Computed values

1. reaction Ti(N(CH3)2)2* → Ti(CH3NCH2)(N(CH3)2)* + H* on Si-terminated C49-TiSi2(021) (axes a < c < b): rev-vdW-DF2 (remark: this method puts whole depositions too far uphill) reaction energy at infinite separation of the adsorbed species -0.03 eV
2. amorphous SiO$_{2}$ with 4.1 × 10¹⁴ Si-CH$_{3}$ groups/cm², etch step (*O)3Si(CH3) + HCl(g) → (*O)2SiCl(CH3) + *OH (HCl breaking the Si-O back bond), scission of the 1.66 Å bond at the Si with starting bonds Si-O 1.61, 1.64, 1.66 Å and Si-C 1.84 Å, in-plane cell area 1.45 nm²: HSE06-D3(BJ)//r2SCAN+rVV10 with a ωB97M-V cluster correction (remark: not checked against measurements; may include the release of crowding strain; one patch of a glass that a learned potential made; one site of one small amorphous model) reaction energy from separated reactants to product -0.97 eV